Calculated properties

Se vacancy with added Cl near the interface of amorphous HfO₂ on monolayer WSe₂, at a depth of 1.6 Å in single-layer WSe₂ from interface 1
functional: r2SCAN+rVV10
remark: one site in one model; a metastable level in HSE06; its depth differs with its charge; the same calculation in HSE06 missed its lab check
(0/-1) charge transition level above the VBM of monolayer WSe₂: 0.47 eV

near-interface nitrogen vacancy in the hBN/monolayer WSe₂ heterostructure, 1.9 Å into the h-BN from interface 1, at a site bonded to 3 B
functional: r2SCAN+rVV10
remark: one site in one model; one charge is only metastable; includes a wider rearrangement of the stack; not converged with the cell's size; the same calculation in HSE06 missed its lab check
(+1/0) charge transition level above the VBM of monolayer WSe₂: 1.44 eV

near-interface hydrogen interstitial in a-Al₂O₃/ML-WSe₂, monolayer WSe₂, 0.4 Å from interface 2, O CN = 1 at q = +1, Al CN = 1 at q = -1
functional: r2SCAN+rVV10
remark: one site in one model; a metastable level in HSE06; its depth differs with its charge; the same calculation in HSE06 missed its lab check
(0/-1) charge transition level above the VBM of monolayer WSe₂: 0.26 eV